DFT results

| crystal | case | functional | remark | total energy of the corresponding bulk phase relative to the bulk m-phase (P21/c) [meV per cation] |
|---|---|---|---|---|
| isolated slab with 8 metal-atom layers built from bulk ferroelectric Pca21 HfO2 in the (011) orientation | polar c axis, coverage of 1 H2O per 37 Å² on each face | r2SCAN on r2SCAN+rVV10 geometries | not checked against measurements | 61.7 |
| a free-standing (112) film of 8 cation layers cut from tetragonal (P42/nmc) Hf0.5Zr0.5O2 | indexed on a 3.6 × 3.6 × 5.2 Å cell, Hf and Zr in alternate planes, 1×2 cell, bare | r2SCAN on r2SCAN+rVV10 geometries | not checked against measurements | 114.1 |
| isolated slab with 8 metal-atom layers built from bulk ferroelectric Pca21 ZrO2 in the (011) orientation | polar axis [001], (1×2) surface cell of 76 Å² with 1 × (OH⁻ adsorbed on the P+ surface, H⁺ on the P− surface) | LDA on r2SCAN+rVV10 geometries | not checked against measurements | 40.1 |